Computed values

Calculations on a Zn atom (with a share of the trapped electrons; neighbours O at 1.95, 2.05 and 2.16 Å; nearest metal Ga at 2.39 Å; 3.61 Å from the defect) at an O vacancy holding one H (charge -1; as H on metal; the missing O was bonded to 1 Ga and 2 Zn; nearest metals Zn at 1.6 Å, Zn at 1.9 Å, Ga at 2.0 Å, Zn at 2.9 Å and Ga at 3.3 Å) in amorphous phase of In-Ga-Zn-O with 1:1:2 cation stoichiometry with DFT (r2SCAN) (remark: such values missed their lab check; a learned potential made the glass; it may ionize in a larger cell; metals trap two of the electrons, and in HSE06 such forms are almost never as stable as charge +1) yield a ⁶⁷Zn NMR quadrupolar coupling parameter C_Q of 24.6 MHz and an asymmetry ηQ of the quadrupole coupling tensor of 0.80. Calculations on a Zn atom (bonded to 4 O; 3.95 Å from the defect) at an O vacancy holding one H (charge -1; as H on metal; the missing O was bonded to 2 In and 1 Ga; nearest metals Zn at 1.7 Å, In at 2.0 Å, In at 2.5 Å, Zn at 3.0 Å and Ga at 3.5 Å) in amorphous InGaZnO₄ quenched at 270 K/ps with LAK on r2SCAN geometries (remark: such values missed their lab check; a learned potential made the glass; it may ionize in a larger cell; metals trap two of the electrons, and in HSE06 such forms are almost never as stable as charge +1) yield a ⁶⁷Zn NMR quadrupolar coupling parameter C_Q of 28.2 MHz. Calculations on a Zn atom (bonded to 4 O; 3.06 Å from the defect) at an O vacancy (charge 0; the missing O was bonded to 2 In and 1 Zn; nearest metals Zn at 1.6 Å, In at 1.9 Å, In at 2.3 Å, Zn at 2.7 Å and Zn at 3.1 Å) in amorphous In-Zn oxide (In:Zn = 1:3) with LAK on r2SCAN geometries (remark: such values missed their lab check; a learned potential made the glass; it may ionize in a larger cell) yield a ⁶⁷Zn NMR quadrupolar coupling parameter C_Q of -27.6 MHz. Calculations on a Zn atom (bonded to 4 O at 1.83 to 2.10 Å) in amorphous phase of In-Ga-Zn-O with 1:3:6 cation stoichiometry (non-defective cell, melt-quench realization 4) with HSE06 on r2SCAN geometries (remark: such values missed their lab check; a learned potential made the glass) yield a ⁶⁷Zn NMR quadrupolar coupling parameter C_Q of -29.1 MHz. Calculations on a Zn atom (bonded to 4 O at 1.95 to 2.08 Å) (the lower in coupling of 2 such) in amorphous Ga-Zn oxide (Ga:Zn = 1:1) (defect-free, quenched sample 2) with DFT (r2SCAN) (remark: such values missed their lab check; a learned potential made the glass; the sign means little, as η is near 1) yield a ⁶⁷Zn NMR quadrupolar coupling parameter C_Q of -21.9 MHz and an asymmetry ηQ of the quadrupole coupling tensor of 0.97. Calculations on a Zn atom (bonded to 4 O at 1.93 to 2.04 Å) in amorphous phase of In-Ga-Zn-O with 1:3:2 cation stoichiometry (non-defective cell, melt-quench realization 1) with HSE06 on r2SCAN geometries (remark: such values missed their lab check; a learned potential made the glass) yield a ⁶⁷Zn NMR quadrupolar coupling parameter C_Q of 32.1 MHz. With HSE06 on r2SCAN geometries, we obtain for a Zn atom (bonded to 4 O; 2.53 Å from the defect) at an O vacancy holding one H (charge +1; as H on metal; the missing O was bonded to 1 In and 3 Zn; nearest metals Zn at 1.7 Å, Zn at 1.9 Å, In at 2.2 Å, Zn at 2.5 Å and Ga at 3.6 Å) in amorphous phase of In-Ga-Zn-O with 1:1:4 cation stoichiometry (remark: such values missed their lab check; a learned potential made the glass) a ⁶⁷Zn NMR quadrupolar coupling parameter C_Q of 26.9 MHz.